LDA run on manganese vanadium aluminum boride (Mn₃VAl₂B₄) in #8 finished: theoretical band gap = 0.00 eV
PBEsol run on TiMo in Cmmm, (010) surface, 9.3 Å film (remark: doubtful: it includes the strain energy of another functional's geometry) finished: surface energy γ = 2.49 J m-2
PBEsol run on alpha-HGaO₂ in #62, (0 1 0) face, t_film = 4.5 Å finished: surface energy γ = 1.26 J m-2
PW91 run on RuNi in P4/mmm, (110) surface, 12.8 Å film finished: DOS near EF (about ±0.2 eV) = 1.574 states/eV per atom
PBE run on tantalum disilicide, film with its surfaces parallel to the (0001) planes, ~9 Å thick, outermost Ta replaced by Zr finished: DOS near EF (about ±0.2 eV) = 0.586 states/eV per atom
PBE+D3 run on antimony triselenide in #62, free-standing 2D crystal, 1-layer (remark: doubtful: it includes the strain energy of another functional's geometry) finished: formation enthalpy = -0.13 eV per atom
PET-OMat-S (machine-learned potential) run on tin silicide (SnSi₂) in #119 finished: formation enthalpy = 0.15 eV per atom
r2SCAN run on wurtzite gallium antimonide in #186, (10-10) face, t_film = 7.6 Å finished: EA = 4.00 eV; vs experimental value: GaSb (zinc blende, F-43m): electron affinity = 4.06 eV
PBE run on intermetallic Pt₂In₃Sn in #160, Ag_In (site 1 of 3), x_Ag = 8.33% (remark: doubtful: the k-mesh, or the interpolation on it, may be too coarse) finished: DOS near EF (about ±0.4 eV) = 0.410 states/eV per atom
r2SCAN run on Pt₄GeSi₃ in #26, Ptᵢ×, 32-atom simulation cell, with respect to the elemental phases (remark: doubtful: it includes the strain energy of another functional's geometry) finished: formation enthalpy = 1.09 eV
PBE run on TiSi₂O₆ in #21, Bi_Ti, substituted fraction x = 1/4 (remark: doubtful) finished: substitutional energy = 7.69 eV
PET-MAD-S 1.6 (machine-learned potential) run on lithium silver chloride (LiAgCl₂) in #59 finished: Debye temperature from elastic constants = 234.7 K
PET-OMAD-S (machine-learned potential) run on cadmium zinc telluride (CdZnTe₂) in #156, (11-20) face, t_film = 9.0 Å finished: surface energy γ = 0.22 J m-2
r2SCAN run on vanadium dioxide(R), (1 0 0) face, t_film = 9.1 Å finished: DOS near EF (about ±0.2 eV) = 0.646 states/eV per atom
LDA run on thallium indium disulfide-III, (11-20) face, t_film = 3.8 Å (remark: doubtful: it includes the strain energy of another functional's geometry) finished: surface energy γ = 0.38 J m-2
PBE+D3(BJ) run on InGaAl2O6 in R3 finished: formation enthalpy = -2.37 eV per atom
PBEsol run on Sc4AlN5 in C2/m, (100) surface, 18.0 Å film finished: surface energy γ = 3.60 J m-2
r2SCAN run on bcc tantalum, (1 1 0) face, t_film = 11.6 Å finished: workfunction = 4.84 eV; vs experimental value: work function = 4.8 eV (single crystal, (110) face, linear temperature fit extrapolated to 0 K, thermionic emission)
PBE run on strontium ruthenium iron oxide (Sr₂RuFeO₆) in #225, Co_Fe, substituted fraction x = 1/4 (remark: not the ground state; doubtful) finished: a = 7.893 Å, average distance from the dopant site to its 6 nearest neighbors = 2.005 Å, relative change in volume per atom = 0.369 %
PBEsol run on wurtzite aluminum antimonide, (10-10) face, t_film = 15.0 Å finished: ionization energy = 4.84 eV; vs experimental value: AlSb (F-43m): ionisation energy = 5.2 eV
r2SCAN run on SiGeC₂ in #115 finished: atomic volume = 11.2 A^3/atom
PBE run on SnHf₂SiO₈ in #3 finished: bulk modulus B = 196 GPa
SevenNet-l3i5 (machine-learned potential) run on hafnium zirconium titanium oxide (HfZr₂TiO₈) in #3, F_O (site 2 of 4), substituted fraction x = 1/32 finished: substitutional energy = -0.65 eV
PBE run on rock-salt SiC in Fm-3m (remark: doubtful) finished: DOS near EF (about ±0.4 eV) = 0.122 states/eV per atom